DFT results

| crystal | symmetry | system | expt. | functional | remark | result |
|---|---|---|---|---|---|---|
| ScAlN₂ | No. 160 | pressure: 16 GPa | - | PBEsol | doubtful | electron effective mass 1.51 m_0 |
| Zn₃Sb₆SeS₂ | No. 8 | - | - | HSE06+D3(BJ) | - | hole effective mass (harmonic mean over directions) 0.229 m_0; enthalpy of mixing ΔH_mix from the R3m end members ZnSb₂Se and ZnSb₂S -1.082 meV/atom |
| Al₃N₂P | No. 44 | under biaxial strain of +1.6% in the (001) plane | - | HSE06 | - | calculated Eg (direct) 0.645 eV |
| Li2SiSe3 | Cc | - | - | PET-OMat-S (machine-learned potential) | without LO-TO splitting | highest optical phonon frequency at Γ 460 1/cm |
| Sr₂AuO₄ | No. 139 | constrained to the Sr₂CuO₄ lattice | - | PBEsol | - | mean density of states in a window of roughly ±0.2 eV centred on EF 0.087 states/eV per atom |
| Pb₂Ge₃ | No. 74 | - | - | r2SCAN | - | mean density of states in a window of roughly ±0.2 eV centred on EF 0.167 states/eV per atom |
| Ba₃SrTa₂O₉ | No. 164 | under biaxial strain of -2% in the (0001) plane | - | HSE06 | - | calculated Eg (direct) 5.057 eV |
| NiZnAs | P4/nmm | - | - | PBEsol | - | volume 14.1 Å^3/atom |
| YAuSi | P-6m2 | - | - | OFR2 | - | mean density of states in a window of roughly ±0.2 eV centred on EF 0.538 states/eV per atom; Fermi-surface average of vF 4.902 10⁵ m/s |
| chalcopyrite ZnSnP2 | I-42d | - | a = 5.651 Å, density = 4.52 g/cm³ (chalcopyrite, 298 K, X-ray) | PBEsol | - | unit-cell parameter a 5.623 angstrom; c lattice constant 11.29 angstrom; ρ 4.580 g cm⁻³; mean distance to the closest neighbouring atom 2.401 angstrom |
| Y₂GaC | No. 166 | - | - | r2SCAN | - | mean density of states in a window of roughly ±0.2 eV centred on EF 0.749 states/eV per atom; Fermi-surface average of vF 3.232 10⁵ m/s |
| Sr₂SeTe | No. 129 | - | - | PBEsol | - | volume 38.2 Å^3/atom |